PBE gives the (11-20) surface of V2CSi (R-3m) (8.6 Å film) a work function of 4.10 eV.

PBE predicts that PtNiSi₂(100) surface (Pmn2₁, orthorhombic) (t_film = 3.5 Å) has a work function of 4.57 eV.

rSCAN predicts that hcp Cu(0001) surface (t_film = 14.9 Å) has a work function of 4.97 eV. When Cu (Fm-3m) is measured, the work function is 4.7 eV (photoelectric).

PBEsol gives a (0001)-cut slab of Sb (about 11 Å thick, with tin in place of the outermost antimony) a work function of 4.57 eV.

r²SCAN predicts that Ca₂P(101̄1) surface (R3̄m, rhombohedral) (t_film = 7.1 Å) has a work function of 2.71 eV.

PBEsol predicts that a (110)-cut slab of FeCo (~10 Å thick) has a work function of 4.95 eV.

PBE predicts that ordered Hf₀.₅Ti₀.₅N(001) surface (Pmmn, orthorhombic) (t_film = 15.8 Å) has a work function of 3.69 eV.

PBEsol predicts that SiC₃(112̄0) surface (R3m, rhombohedral) (t_film = 7.1 Å) has a work function of 5.06 eV.

PBE gives ordered W₀.₅Mo₀.₅Si₂(100) surface (C2/m, monoclinic) (t_film = 4.0 Å) a work function of 4.57 eV.

PBE predicts that Hf₄PtCd(100) surface (C2/m, monoclinic) (t_film = 5.8 Å) has a work function of 3.85 eV.

PBEsol gives Hf₂ZrC₃(001) surface (Immm, orthorhombic) (t_film = 9.8 Å) a work function of 3.58 eV.

PBEsol gives YZrPt₂(010) surface (Amm2, orthorhombic) (t_film = 3.5 Å) a work function of 2.93 eV.

PBE predicts that MnP-type PdSi(010) surface (Pnma, orthorhombic) (t_film = 13.8 Å) has a work function of 4.65 eV.

PBE predicts that CrAu₄(110) surface (I4/m, tetragonal) (t_film = 4.6 Å) has a work function of 5.10 eV.

LDA predicts that the (001) surface of AgCuSn (I4/mmm) (6.3 Å film) has a work function of 4.46 eV.

PBE predicts that ordered PtGe₀.₅Si₀.₅(100) surface (Pmma, orthorhombic) (t_film = 5.0 Å) has a work function of 4.74 eV.